Calculated properties

CSi7 (P-4m2, #115); DFT-r2SCAN; density of states within about 0.2 eV of the Fermi energy: 0.025 states/eV per atom
Zn3SSe2 (Immm, #71); DFT-PBEsol; density of states within about 0.2 eV of the Fermi energy: 0.261 states/eV per atom
NiAu7 (Fm-3m, #225); DFT (LDA); density of states within about 0.2 eV of the Fermi energy: 0.394 states/eV per atom
NiCu3Ag2 (P-3m1, #164), -1% strain applied along the [0001] axis; r2SCAN+SOC; density of states within about 0.2 eV of the Fermi energy: 0.450 states/eV per atom; strain-induced change in total energy: 0.571 meV per atom; axial stress under uniaxial loading (tensile positive): -1.729 GPa
YZn5 (F-43m, #216); BLYP; density of states within about 0.2 eV of the Fermi energy: 0.436 states/eV per atom
HfTe2 (P63mc), -1% biaxial strain in the (0001) plane; rVV10; density of states within about 0.2 eV of the Fermi energy: 0.298 states/eV per atom; strain-induced change in total energy: 1.814 meV per atom; average in-plane stress (tensile positive): -0.812 GPa
HfHgTe2 (P3m1, #156); DFT (LDA); density of states within about 0.2 eV of the Fermi energy: 0.199 states/eV per atom; mean carrier speed at the Fermi energy: 4.149 10⁵ m/s
TaRh2 (Cmcm, #63), -1.2% biaxial strain parallel to (010); DFT-r2SCAN; density of states within about 0.2 eV of the Fermi energy: 0.622 states/eV per atom; strain-induced change in total energy: 5.238 meV per atom; average in-plane stress (tensile positive): -4.719 GPa
Ca3PN3 (P4/mmm); DFT-PBEsol; density of states within about 0.2 eV of the Fermi energy: 0.411 states/eV per atom; G_VRH: 58.38 GPa; Hill-averaged Young's modulus: 141.8 GPa; single-crystal elastic constant C11: 136.1 GPa; single-crystal elastic constant C12: 52.44 GPa; single-crystal elastic constant C13: 47.08 GPa
SrZn (Cmcm, #63); AM05; density of states within about 0.2 eV of the Fermi energy: 0.919 states/eV per atom; mean carrier speed at the Fermi energy: 3.591 10⁵ m/s
InPbTe (R-3m, #166); vdW-DF2; density of states within about 0.2 eV of the Fermi energy: 0.326 states/eV per atom
Sc2Te (I4/mmm); DFT-PBEsol; density of states within about 0.2 eV of the Fermi energy: 0.931 states/eV per atom; G_VRH: 36.88 GPa; Hill-averaged Young's modulus: 95.63 GPa; single-crystal elastic constant C11: 112.0 GPa; single-crystal elastic constant C12: 63.30 GPa; single-crystal elastic constant C13: 53.33 GPa